According to DFT (r2SCAN), an O atom (bonded to 3 In at 2.04 to 2.23 Å) in amorphous In-Ga-Zn oxide (In:Ga:Zn = 4:1:1) (defect-free, quenched sample 6) (remark: such values missed their lab check; a learned potential made the glass) has a ¹⁷O quadrupolar coupling constant C_Q of 5.24 MHz and an EFG tensor asymmetry of 0.62.
According to HSE06 on r2SCAN geometries, an O atom (neighbours Ga at 1.81 Å (which has 4 O), Ga at 1.85 Å (3 O), In at 2.24 Å (6 O); 3.26 Å from the defect) at an O vacancy (charge 0; the missing O was bonded to 1 In and 2 Ga; nearest metals Ga at 1.7 Å, Ga at 1.8 Å, In at 2.6 Å, In at 3.2 Å and Zn at 3.5 Å) in amorphous InGaZnO_x (In/Ga/Zn molar ratio 2/3/1) (remark: such values missed their lab check; a learned potential made the glass) has a ¹⁷O quadrupolar coupling constant C_Q of 5.86 MHz and an EFG tensor asymmetry of 0.43.